First-principles data

wurtzite CdSe in P63mc, temperature: 300; Boltzmann equation in r²SCAN+rVV10; mean lattice thermal conductivity in r2SCAN with dispersion forces at 300 K 5.2 W/(m K); lattice thermal conductivity in its worst direction at 300 K by the Boltzmann equation in r2SCAN 5.04 W/(m K); ratio of the best direction's lattice thermal conductivity to the worst's at 300 K by the Boltzmann equation in r2SCAN 1.10; mean width of the phonons, as a share of their frequency, at 300 K by the Boltzmann equation in r2SCAN 2.72 %; share of the lattice thermal conductivity that is tunnelling between modes at 300 K by the Boltzmann equation in r2SCAN 1.20 % [experiment: thermal conductivity 9 W/(m K) (300 K, approximate)]